Computed values

LaPdIn2 in Cmcm, (001) slab, top layer In, then LaPd; r²SCAN; tensile surface stress averaged over directions: 1.6 N/m